Simulation summary

Q: What does one-shot HSE06 on r²SCAN+rVV10 orbitals and geometries give for a freestanding (110)-oriented monoclinic ZrO2 (P21/c) thin film with a thickness of 8 cation layers (with 3 × (O replaced by NH) on each face per 39 Å² cell) (remark: not checked against measurements; sensitive to the arrangement of H; the k-mesh can miss a band edge)?
A: The ionization energy averaged over both surfaces is 5.71 eV, the χ (mean of both faces) is 1.12 eV and the calculated electronic band gap (counting any surface states) is 4.59 eV.